Crystal; System; Method; Remark; (+2/0) charge transition level above the VBM of amorphous Si4O5N2 [eV]; Depth of the (+2/0) defect level below the conduction band edge of amorphous Si4O5N2 [eV]; Defect level (+1/0) above EV of silicon [eV]; CTL (+1/0) depth below the Si CBM [eV]; (+1/0) charge transition level above the VBM of amorphous Si4O5N2 [eV]; Depth of the (+1/0) defect level below the conduction band edge of amorphous Si4O5N2 [eV]
V_O defect in the interface region of Si4O5N2 on Si(001); a-Si4O5N2 side, 1.3 Å from interface 2, site with 2 Si nearest neighbors; HSE06; "one site in one model; one charge is only metastable; this method missed its lab check"; 1.41; 4.59; -1.66; 2.79; 0.59; 5.41